Calculated properties

crystal	system	theory	remark	result
amorphous indium gallium zinc oxide with an atomic ratio of In:Ga:Zn = 1:3:6	O atom (bonded to 1 In, 1 Ga and 2 Zn at 1.85 to 2.32 Å), quenched structure 7, no defects	HSE06 on r2SCAN geometries	such values missed their lab check; a learned potential made the glass; the sign means little, as η is near 1	quadrupole coupling C_Q of ¹⁷O 3.31 MHz
amorphous indium gallium zinc oxide with an atomic ratio of In:Ga:Zn = 1:1:2	O atom (bonded to 2 In, 1 Ga and 1 Zn at 1.90 to 2.25 Å), quenched structure 7, no defects	r2SCAN	such values missed their lab check; a learned potential made the glass	quadrupole coupling C_Q of ¹⁷O -2.05 MHz; field-gradient asymmetry η 0.31
amorphous In-Ga oxide (In:Ga = 3:1)	O atom (bonded to 3 In and 1 Ga; 2.51 Å from the defect) at interstitial H (charge -1; as H on metal; nearest metals Ga at 1.7 Å, In at 2.0 Å, Ga at 2.6 Å, In at 3.6 Å and Ga at 3.7 Å)	HSE06 on r2SCAN geometries	such values missed their lab check; a learned potential made the glass; usually not the lowest form at this charge	quadrupole coupling C_Q of ¹⁷O 2.46 MHz
a-In-Ga-O (cation ratio In:Ga = 1:1)	O atom (neighbours Ga at 1.85 Å (which has 4 O), In at 2.10 Å (5 O), In at 2.18 Å (6 O); 3.98 Å from the defect) at an O vacancy (charge +2; the missing O was bonded to 3 Ga; nearest metals Ga at 2.0 Å, Ga at 2.2 Å, Ga at 2.3 Å, Ga at 3.2 Å and In at 3.5 Å)	LAK on r2SCAN geometries	such values missed their lab check; a learned potential made the glass	quadrupole coupling C_Q of ¹⁷O 6.01 MHz; field-gradient asymmetry η 0.39